Calculated properties

DFT (PBE) gives Ta substituting for Zr in reidite (ZrSiO₄) (on 1 of 4 sublattice sites) a net spin moment of the cell of 0.999 μB.

r2SCAN+D4 gives a neutral H interstitial in Li₃SbS₃ [No. 148] (28-site supercell) a net spin moment of the cell of 1 μB and a largest spin moment on one atom of 0.325 μB.

DFT (PBEsol) predicts that S substituting for N (site 6 of 8) in GeSi₂N₄ [No. 6] (on 1 of 16 sublattice sites) has a net spin moment of the cell of 0.996 μB and a largest spin moment on one atom of 0.206 μB.

LAK gives a neutral N vacancy (site 1 of 6) in InGa₂Al₃N₆ [No. 1] (24-site supercell) (remark: doubtful: the moment doesn't fit the electron count, so bands are partly filled on this k-mesh) a net spin moment of the cell of 0.500 μB and a largest spin moment on one atom of 0.165 μB.